Calculated properties

1. zinc-blende InP, vacancy on P's site, net charge +3 e: DFT-PBEsol (remark: a lower structure may have been missed; this charge state may not be the stable one) distance from the vacant site to In (the 4 nearest In) 3.13 Å
2. zinc-blende InAs, vacancy on As's site, net charge +1 e: DFT-HSE06 (remark: a lower structure may have been missed; this charge state may not be the stable one) distance from the vacant site to In (the 2 nearest In) 2.19 Å, distance from the vacant site to In (the 3rd to 4th nearest In) 3.14 Å